DFT results

crystal	system	theory	minimum O–Al bond length [Å]	largest bonded O–Al distance [Å]	oxygen–aluminum bond distance to the adsorbate [Å]
clean (0001) face of Al2O3 in the alpha phase	surface O atom (bonded to 3 Al, and to Al of the adsorbate; 0.2 Å below the adsorbate-free surface's top heavy atom; one of 3 alike) beside intact adsorbed AlMeCl2, coverage 0.73 per nm²	r²SCAN+rVV10	1.79	2.01	1.86